DFT results

With HSE06 hybrid DFT, we obtain for Cr2CuC (Pmmn) (remark: doubtful: the average over energy may be far from the value at the Fermi level itself, and can even change the other way) a N(E) within ~0.4 eV of E$_{F}$ of 0.456 states/eV per atom.
Calculations on neutral Ni on the Fe site (NiFe) in triclinic Ni$_{5}$Pt$_{4}$Fe$_{4}$ (P-1, No. 2) (26-atom cell) with HSE06 hybrid DFT yield a N(E) within ~0.4 eV of E$_{F}$ of 0.317 states/eV per atom, a spin polarisation in the vicinity of the Fermi level of -32.93 %, a net spin magnetic moment per cell of 34.83 μB and a largest atomic spin magnetic moment of 3.572 μB.
Calculations on a Pb-on-Bi substitution (PbBi) in monoclinic BiGaSr$_{4}$ (C2/c, No. 15) (1 in 4) with DFT-LDA (remark: doubtful: it includes the strain energy of another functional's geometry) yield a substitutional energy of 0.8 eV.
With r2SCAN meta-GGA, we obtain for monoclinic SnBa$_{5}$S$_{6}$(010) (C2/m, No. 12) (19.9 Å film) an ionization potential of 3.1 eV.
With HSE03, we obtain for triclinic Al$_{3}$Ga$_{2}$In$_{2}$Sb$_{7}$ (P1, No. 1) a theoretical largest energy gap near the Fermi level of 0.973 eV and a theoretical HOMO-LUMO energy gap ΔE$_{HL}$ of 0.973 eV.
Calculations on trigonal GaIn$_{2}$As$_{2}$Sb(10-10) (P-3m1, No. 164) (3.4 Å film) with v2-sregTM yield a N(E) within ~0.2 eV of E$_{F}$ of 0.615 states/eV per atom.
With rMS-RPBEl, we obtain for a Lu-on-Ti substitution (LuTi) in C54 titanium disilicide (1 in 12) a N(E) within ~0.4 eV of E$_{F}$ of 0.378 states/eV per atom.
Calculations on Hf substituting for Eu in EuNiSi2 (Cmcm) (1 in 8) with DFT (PBEsol) (remark: not the ground state) yield a unit-cell parameter a of 4.031 angstrom, a b lattice parameter of 16.22 angstrom, a c lattice constant of 3.975 angstrom, a mean dopant-site bond length (CN = 15) of 3.038 angstrom and a relative change in mean atomic volume of -2.185 %.
Calculations on a Nb-on-Sc substitution (NbSc) (14-fold site) in orthorhombic Sc$_{3}$Mg$_{5}$ (Cmmm, No. 65) (1 in 12) with r2SCAN meta-GGA yield a unit-cell parameter a of 7.302 angstrom, a b lattice parameter of 9.979 angstrom, a c lattice constant of 4.962 angstrom, a mean dopant-site bond length (CN = 14) of 3.237 angstrom and a relative change in mean atomic volume of -1.847 %.
Calculations on Ba3EuH4Cl4 (I4mm) with r2SCAN meta-GGA yield an effective mass of electrons of 0.56 m_0.
Calculations on Se substituting for P (site 2 of 6) in WMo3P6As2 (Cm) (1 in 18) with r2SCAN meta-GGA yield a unit-cell parameter a of 11.37 angstrom, a b lattice parameter of 3.195 angstrom, a c lattice constant of 10.19 angstrom, a mean dopant-site bond length (CN = 5) of 2.507 angstrom and a relative change in mean atomic volume of 0.795 %.
Calculations on tetragonal PdIr$_{2}$Si$_{2}$(100) (P4/mbm, No. 127) (17.5 Å film) with r2SCAN meta-GGA yield an E$_{surf}$ of 2.2 J/m2.